{"formula": "wurtzite GaN", "sg": "P6₃mc", "case": "Mn_Ga–Sn_Ga center, charge +1, spin 2, about C1 symmetry, nucleus: Ga with 4 N at 1.94 to 1.95 Å, 3.18 Å from the atom with the most spin", "xc": "PBEsol on HSE06 geometries", "remark": "the isotropic part lacks core polarization", "isotropic hf interaction constant a of ⁶⁹Ga [MHz]": 20.2, "dipolar hyperfine coupling T(⁶⁹Ga) (A∥ = A_iso + 2T) [MHz]": 1.48}